the transition state of the gas-phase protolysis Ta(OH)Br4 + H2O → Ta(OH)2Br3 + HBr, singlet path by ωB97X-D3(BJ) → interatomic distance R(H-Br) of the incipient bond 1.53 Å, BO_Mayer(H–Br) of the forming bond 0.73
the transition state of the gas-phase protolysis WBr5 + CH3OH → W(CH3O)Br4 + HBr, doublet path by ωB97X-D3(BJ) → interatomic distance R(H-Br) of the incipient bond 1.57 Å, BO_Mayer(H–Br) of the forming bond 0.69
reactant complex (RC) of the protolysis ScBrF₂(g) + HF(g) → ScF₃(g) + HBr(g), singlet by ωB97X-D3(BJ) → r_H–Br (bond formed during the reaction) 2.21 Å, H-Br MBO (bond formed on reaction) 0.14
reactant complex (RC) of the protolysis Sc(NH₂)Br₂(g) + NH₃(g) → Sc(NH₂)₂Br(g) + HBr(g), singlet by ωB97X-D3(BJ) → r_H–Br (bond formed during the reaction) 3.25 Å, H-Br MBO (bond formed on reaction) 0.00